[rev-vdW-DF2] BBB* dissociation to B2* + B* at the (10-15) surface of ruthenium (remark: not checked against measurements): reaction energy with each species adsorbed separately = 0.14 eV